[r2SCAN+rVV10 with HSE06 band edges] R-3m NaInSe2(10-11) on R-3m TlErS2(0001) (remark: 4f levels left out): valence offset (film less substrate) = -0.829 eV, conduction offset (film less substrate) = -0.860 eV
[HSE06 with spin–orbit coupling] gallium antimonide/In0.25Al0.75As heterojunction on a (001) AlAs0.55Sb0.45 substrate: electron barrier from the first layer into the second = -0.0919 eV, hole barrier from the first layer into the second = 1.19 eV, calculated first layer's gap = 0.650 eV, calculated second layer's gap = 1.75 eV
[r2SCAN+rVV10 with HSE06 band edges] P42/mnm SnO2(100) on Imm2 SrSi6N8(100): valence offset (film less substrate) = -1.56 eV, conduction offset (film less substrate) = -3.15 eV
[a dielectric-dependent hybrid with spin–orbit coupling] β-Al0.25In0.25Ga1.5O3/β-Al0.5In0.5GaO3 heterojunction on a (001) β-Ga2O3 substrate (remark: this method failed a lab check: barrier for holes): hole barrier from the first layer into the second = -0.193 eV
[HSE06 with spin–orbit coupling] GaAs0.5625Sb0.4375/Al0.5Ga0.5As heterojunction on a (001) AlAs0.75Sb0.25 substrate: electron barrier from the first layer into the second = 0.261 eV, hole barrier from the first layer into the second = 0.623 eV, calculated first layer's gap = 0.796 eV, calculated second layer's gap = 1.68 eV
[r2SCAN] Sr2PbTiO6 [P21/c]: net magnetic moment = 0.00 μB/atom
[r2SCAN+rVV10] P3121 BeF2(10-10) on C2/m MnPS3(001): work of separation = 0.176 J/m², shortest distance across = 2.95 Å, interface dipole = 0.188 eV
[r2SCAN+rVV10] hexagonal ruthenium(0001)/cubic YZn(110) junction, coincidence cell 2: work of separation = 3.84 J/m², shortest distance across = 2.52 Å, contact potential = 1.30 eV